First-principles data

At the vdW-DF3-opt2 level, Ga at the Si position (Ga(Si)) (site 3 of 6) in rhombohedral C1 Ge1 Si3 [R3m] (1 out of 18) shows a DOS near E_F (about ±0.4 eV) of 0.125 states/eV per atom. According to HSE06 hybrid DFT, tetragonal Sr-Mg-Zn compound Sr5Mg4Zn [P4/mmm] has a DOS near E_F (about ±0.4 eV) of 0.742 states/eV per atom. At the HSEsol level, Ru substituting for Cu (site 2 of 3) in Cu2C3S3 [P-1] (25% Ru) shows a DOS near E_F (about ±0.4 eV) of 0.193 states/eV per atom. According to r2SCAN meta-GGA, hexagonal Zr3Ti3Sn2Si (zirconium titanium tin silicide) [P-62m] has a DOS near E_F (about ±0.4 eV) of 0.559 states/eV per atom.